First-principles data

## Y2CuIn in Fm-3m, cubic
WC results
enthalpy of formation: -0.37 eV per atom

## Ti2S3Te in Pmn21
rVV10 results
ρ: 3.920 g/cm^3
⟨dNN⟩: 2.492 angstrom
a-axis length: 3.466 angstrom
b: 6.123 angstrom
unit-cell parameter c: 12.76 angstrom
average Ti-site bond length (6 nearest neighbors): 2.536 angstrom

## CsRbLi2TiSe4 in P2
PBEsol results
enthalpy of formation: -1.28 eV per atom

## CoNiAgAl in Pmm2, orthorhombic
MS-B86bl results
enthalpy of formation: -0.03 eV per atom

## FrKI2 in R-3m, rhombohedral
PBEsol results
static εr: 5.8

## LuNi2Si2 in I4/mmm
r2SCAN results
volume: 14.3 Å³ per atom

## W3Fe5 in P4/mmm, tetragonal
HSE06 results
elastic stiffness constant C13: 147.1 GPa
elastic stiffness constant C33: 309.3 GPa
elastic stiffness constant C44: 82.69 GPa
largest atomic spin magnetic moment: 2.923 μB
polycrystalline Poisson's ratio ν (Hill average): 0.309
longitudinal wave velocity of the polycrystalline aggregate: 5.037 km/s

## AlB2P3 in P3m1, trigonal, at 8 GPa
r2SCAN results
calculated Eg (direct): 1.599 eV